First-principles data

[HSE06-D3(BJ)//r²SCAN+rVV10] otherwise H-covered Si(001)-2×1 with unrebonded SB steps, reaction SiH2Cl2(g) → SiHCl2* + H* (dissociative adsorption) at two neighbouring atoms of a step's edge (bare Si and bare Si), 4.73 nm² cell (remark: not checked against measurements): ΔE_ads before reaction (negative if bound) = -0.52 eV, E_rxn (product vs. separated reactants) = -2.62 eV
[CCSD(T)//PBE0-D3(BJ)] the gas-phase reaction ScCl3(NH3) → ScCl3 + NH3 (remark: not checked against measurements): BDE_298 = 160.3 kJ/mol
[ωB97M-V//ωB97X-D3(BJ)] the gas-phase dissociation Sc(OMe)⁺ → Sc⁺ + OCH3 (remark: not checked against measurements; unsure, as CCSD(T) disagrees): energy of dissociation at 0 K = 4.69 eV
[ωB97M-V//r²SCAN+rVV10 with a CCSD(T) cluster correction] α-cristobalite SiO2(101) with 4.9 single silanols per nm², etch step (*CH2)2(*O)SiF + H(g) → (*CH2)(*O)SiHF + *CH2• (H• breaking the Si-C back bond, from the Si side; CH2 in place of two of the site's O neighbours), 1.63 nm² cell (remark: not checked against measurements): adsorption energy of the reactant in the initial state, negative when bound = 0.01 eV, product energy with respect to the separated reactants = 0.17 eV
[r²SCAN-D4//PBE0-D3(BJ)] gas-phase reaction BMe2Br → BMeBr + Me (remark: not checked against measurements): BDE_298 = 404.9 kJ/mol
[PBEsol ΔSCF on r²SCAN+rVV10 geometries] pristine surface of amorphous InGaZnO₄, Si atom (in H2ISi; bonded to 2 H and I, and to O of the surface) of reacted SiH2I2 (split into H2ISi (on O) and I (on Zn)), surface concentration Γ = 0.86 nm⁻² (remark: not checked against measurements; one small patch, and a learned potential made the glass; other products may be lower): binding-energy shift ΔE_B of the Si 2p3/2 level from that of Si bound to 2 H and 2 I in gaseous SiH₂I₂ = -0.76 eV
[r²SCAN+rVV10//rev-vdW-DF2] Mo(PF₃)₂* fragmentation step giving Mo(PF₃)* + PF₃* on an Mo(110) slab (remark: this method puts whole depositions too far uphill): reaction energy with each species adsorbed separately = 0.46 eV
[r²SCAN+rVV10] clean NiSi(010) (Pnma setting, b the shortest axis), inhibitor layer of butanethiol (bound by BuSH → C4H9S* + H*), 1.13 nm² supercell, coverage of 0.9 molecules/nm² (remark: the slab has a lower form): fractional coverage based on van der Waals radii = 0.33, diameter of the widest gap between adsorbed molecules = 7.0 Å, mean z_top of the molecules above the surface = 5.1 Å